formula & space group & method & reflectance (450 nm) [%] & reflectance (550 nm) [%] & reflectance (633 nm) [%] & reflectance (650 nm) [%] \\
\hline
Ti4N3 & I4/mmm & r2SCAN & 57 & 57 & 57 & 59 \\
Cu2 In1 Pt8 & C2/m & r2SCAN & 63 & 68 & 70 & 70 \\